Calculated properties

With r2SCAN, we obtain for the (210) facet of CoGeZr (Pnma) a surface energy of 1.88 J/m2. Calculations on the (100) surface of AgMgGaTe3 (Cm) with r2SCAN+rVV10 (remark: may be polar) yield a surface energy of 0.47 J/m2. With r2SCAN, we obtain for the (100) facet of gamma′-GaNi₃ a surface energy of 2.21 J/m2. Calculations on the (201) facet of InMgPt (Pnma) with r2SCAN+rVV10 (remark: perhaps lowered by a distortion) yield a surface energy of 1.22 J/m2. With PBEsol, we obtain for the (150) facet of AlCNb₃ (Cmcm) a surface energy of 2.56 J/m2. Calculations on the (100) surface of Dy5Hg2Sn (I4/mcm) with r2SCAN yield a surface energy of 1.12 J/m2. With r2SCAN, we obtain for the (111̄) facet of Al₂La₅ (C2/c) (remark: perhaps lowered by a distortion) a surface energy of 0.88 J/m2. Calculations on the (0001) facet of NSi₃Ta₅ (P6₃/mcm) with r2SCAN yield a surface energy of 2.40 J/m2. With r2SCAN, we obtain for the (102) facet of MnPt₂Sc (Pmmm) a surface energy of 1.51 J/m2. With r2SCAN+rVV10, we obtain for the (101) facet of mullite-type Mn₂O₅Y a surface energy of 1.79 J/m2. With r2SCAN, we obtain for the (017) facet of Ca₂Ge₄La (Immm) a surface energy of 0.69 J/m2. Calculations on the (001) facet of AgCd₈Sb₁₅ (C2) with r2SCAN+rVV10 yield a surface energy of 0.56 J/m2. With r2SCAN, we obtain for the (102) facet of CuNiSi₂Y (I4̄m2) (non-spin-polarized) a surface energy of 1.68 J/m2. Calculations on the (111̄) facet of C₄Nb₅Zr (C2/m) with r2SCAN yield a surface energy of 2.56 J/m2. With r2SCAN, we obtain for the (210) facet of GeSc (Pnma) a surface energy of 1.05 J/m2. With r2SCAN, we obtain for the (10-11) surface of SrPbS2 (R-3m) a surface energy of 0.46 J/m2. Calculations on the (101̄1) facet of Cu₄P₁₀Sn (R3m) with r2SCAN+rVV10 (remark: may be polar) yield a surface energy of 0.95 J/m2. Calculations on the (210) surface of NdPt (Pnma) with r2SCAN yield a surface energy of 1.02 J/m2. Calculations on the (202̄3) facet of InNSc₂ (P6₃/mmc) with r2SCAN yield a surface energy of 1.41 J/m2. With r2SCAN+rVV10, we obtain for the (011̄1) facet of GaHSiSr (P3m1) (remark: may be polar) a surface energy of 1.19 J/m2. Calculations on the (010) facet of Bi₁₂In₃MnO₂₈ (P1) with r2SCAN (remark: may be polar) yield a surface energy of 0.63 J/m2. Calculations on the (11-20) surface of BaMg6O(PO4)4 (R-3m) with r2SCAN yield a surface energy of 0.65 J/m2. Calculations on the (110) facet of O₃₂Pd₂₄Sr₇Zr (Im3̄) with r2SCAN yield a surface energy of 1.56 J/m2. Calculations on the (103) facet of Bi₈La₄Li₃ (P4̄m2) with r2SCAN+rVV10 yield a surface energy of 0.77 J/m2. Calculations on the (112̄2) facet of Ge₃Sc₅ (P6₃/mcm) with r2SCAN yield a surface energy of 1.45 J/m2. Calculations on the (001) facet of Cu₂Lu₂O₅ (Pna2₁) with r2SCAN yield a surface energy of 1.17 J/m2. With r2SCAN+rVV10, we obtain for the (211) facet of CdSb₂ (I4₁22) a surface energy of 0.50 J/m2. With r2SCAN, we obtain for the (100) facet of Ge₄Ta₃Y₂ (P2₁/c) a surface energy of 1.45 J/m2. Calculations on the (21-30) surface of Nb3Se4 (P63/m) with r2SCAN yield a surface energy of 0.75 J/m2. Calculations on the (100) facet of monazite HoO₄P with r2SCAN yield a surface energy of 0.77 J/m2. Calculations on the (213̄0) facet of Cu₃LuPt₂ (P6/mmm) with r2SCAN+rVV10 yield a surface energy of 2.01 J/m2. Calculations on the (001) surface of Mn5Fe5Ga2 (Cm) with r2SCAN yield a surface energy of 1.74 J/m2.